crystal & symmetry & method & total energy with respect to the P3221 structure [meV per atom] \\
\hline
stishovite (SiO2) & #136 & MACE-MPA-0 (machine-learned potential) & 196.9 \\